Computed values

compound & space group & functional & E_form [eV per atom] \\
\hline
Ni2AgGa2 & No. 164 & PBEsol & -0.16 \\